When the second intermediate in the aqueous cleavage of the Si-O bond of Si(OH)2-O in the ring Si(OH)2O(SiH2O)3 (a cluster model of SiO2) by H3PO4 with H3O⁺ (3 further explicit waters, etchant at 1 mol/L, its parts already together, associative path; at this point: adduct) is calculated with B3LYP-D4/C-PCM, the distance between the central Si and the leaving O is 1.714 Å.
When the first transition state in the aqueous cleavage of the Si-O bond of Si(OH)3-OH by F⁻ (no further explicit waters, etchant at 1 mol/L, associative path; at this point: Si-F forms) is calculated with B3LYP-D4/C-PCM, the distance between the central Si and the leaving O is 1.655 Å, the unsigned wavenumber of the imaginary mode is 169 cm-1, the silicon–fluorine separation along the forming bond is 2.336 Å and the angle θ between the incipient bond and the bond to the leaving group (LG) is 79 degrees.
We ran B3LYP-D4/C-PCM on TS-4 in the hydrolysis of SiO$_{2}$ in pure water, modelled as Si-O bond cleavage in the SiF$_{3}$-OSi(OH)$_{3}$ cluster (6 further explicit waters, in pure water, associative path; at this point: Si-O breaks) (remark: the vibrations don't confirm a saddle) and found that its distance between the central Si and the leaving O is 2.548 Å and its unsigned wavenumber of the imaginary mode is 29 cm-1.
When the third transition state in the aqueous cleavage of the Si-O bond of Si(OH)F2-OH by HF2⁻ with NH4⁺ (3 further explicit waters, etchant at 1 mol/L, its parts already together, associative path; at this point: Si-O breaks) is calculated with B3LYP-D4/C-PCM, the distance between the central Si and the leaving O is 2.772 Å and the unsigned wavenumber of the imaginary mode is 58 cm-1.
When the third transition state in the aqueous cleavage of the Si-O bond of Si(NH2)(OH)2-OSiH3 (a cluster model of silicon oxynitride) by OH⁻ with N(CH3)4⁺ (3 further explicit waters, etchant at 1 mol/L, its parts already together, associative path; at this point: H transfer) is calculated with B3LYP-D4/C-PCM, the distance between the central Si and the leaving O is 1.759 Å and the unsigned wavenumber of the imaginary mode is 804 cm-1.
When the fifth intermediate in the aqueous cleavage of the Si-O bond of SiF3-OAl(OH)3⁻ (a cluster model of a silicate of Al) by OH⁻ (3 further explicit waters, etchant at 1 mol/L, associative path; at this point: adduct) is calculated with B3LYP-D4/C-PCM (remark: continuum solvation is poor at so high a charge), the distance between the central Si and the leaving O is 1.907 Å.
When the first transition state in the aqueous cleavage of the Si-O bond of Si(OH)3-OB(OH)2 (a cluster model of borosilicate glass) by water (helped by NH3) (3 further explicit waters, etchant at 1 mol/L, associative path; at this point: Si-O forms and H transfer) is calculated with B3LYP-D4/C-PCM, the distance between the central Si and the leaving O is 1.690 Å, the unsigned wavenumber of the imaginary mode is 140 cm-1, the silicon–oxygen separation along the forming bond is 2.250 Å and the angle θ between the incipient bond and the bond to the leaving group (LG) is 176 degrees.
When the intermediate in the aqueous cleavage of the Si-O bond of Si(OSiH3)3-OH (a cluster model of SiO2) by water (helped by acetic acid) (3 further explicit waters, etchant at 1 mol/L, associative path; at this point: adduct) is calculated with B3LYP-D4/C-PCM, the distance between the central Si and the leaving O is 1.679 Å.
We ran B3LYP-D4/C-PCM on the fourth transition state in the aqueous cleavage of the Si-O bond of Si(NH2)3-OSiH3 (a cluster model of silicon oxynitride) by two HF (3 further explicit waters, etchant at 1 mol/L, its parts already together, associative path; at this point: Si-O breaks) and found that its distance between the central Si and the leaving O is 2.721 Å and its unsigned wavenumber of the imaginary mode is 112 cm-1.
We ran B3LYP-D4/C-PCM on the second transition state in the aqueous cleavage of the Si-O bond of Si(OSiH3)2(OH)-OH (a cluster model of SiO2) by two HF (3 further explicit waters, etchant at 1 mol/L, its parts already together, associative path; at this point: H transfer) and found that its distance between the central Si and the leaving O is 1.804 Å and its unsigned wavenumber of the imaginary mode is 547 cm-1.
When the third intermediate in the aqueous cleavage of the Si-O bond of SiF3-OZr(OH)3 (a cluster model of a silicate of Zr) by F⁻ (3 further explicit waters, etchant at 1 mol/L, associative path; at this point: adduct) is calculated with B3LYP-D4/C-PCM, the distance between the central Si and the leaving O is 1.841 Å.
When the second intermediate in the aqueous cleavage of the Si-O bond of Si(OH)3-OH by H2PO4⁻ (3 further explicit waters, etchant at 1 mol/L, associative path; at this point: adduct) is calculated with B3LYP-D4/C-PCM, the distance between the central Si and the leaving O is 1.668 Å.
When the first-formed intermediate in the aqueous reaction of H$_{2}$F$_{3}$⁻ with the SiO$_{2}$ model cluster Si(OSiH$_{3}$)(OH)$_{2}$-OH that breaks the silicon–oxygen bond (3 further explicit waters, etchant at 1 mol/L, associative path; at this point: adduct) is calculated with B3LYP-D4/C-PCM, the distance between the central Si and the leaving O is 1.647 Å, the Si-F bond length (entering group) is 1.708 Å and the angle of the new bond relative to the bond to the leaving group is 91 degrees.
When the second transition state in the aqueous cleavage of the Si-O bond of Si-OH at a corner of the cage Si4O6, whose other corners bear H (a cluster model of SiO2) by HF2⁻ (3 further explicit waters, etchant at 1 mol/L, associative path; at this point: Si-F forms and 3 H transfers) is calculated with B3LYP-D4/C-PCM, the distance between the central Si and the leaving O is 1.725 Å, the unsigned wavenumber of the imaginary mode is 165 cm-1, the silicon–fluorine separation along the forming bond is 2.188 Å and the angle θ between the incipient bond and the bond to the leaving group (LG) is 85 degrees.
When the first transition state in the aqueous cleavage of the Si-O bond of SiF3-OAl(OH)3⁻ (a cluster model of a silicate of Al) by F⁻ (3 further explicit waters, etchant at 1 mol/L, associative path; at this point: Si-F forms) is calculated with B3LYP-D4/C-PCM (remark: continuum solvation is poor at so high a charge), the distance between the central Si and the leaving O is 1.559 Å, the unsigned wavenumber of the imaginary mode is 68 cm-1, the silicon–fluorine separation along the forming bond is 2.615 Å and the angle θ between the incipient bond and the bond to the leaving group (LG) is 82 degrees.
We ran B3LYP-D4/C-PCM on the first transition state for NH$_{3}$-assisted hydrolysis of the Si–O bond in Si(OSiH$_{3}$)(OH)F-OSiH$_{3}$ (SiO$_{2}$ cluster model) in aqueous solution (3 further explicit waters, etchant at 1 mol/L, associative path; at this point: Si-O forms and H transfer) and found that its distance between the central Si and the leaving O is 1.628 Å, its unsigned wavenumber of the imaginary mode is 147 cm-1, its silicon–oxygen separation along the forming bond is 2.313 Å and its angle θ between the incipient bond and the bond to the leaving group (LG) is 80 degrees.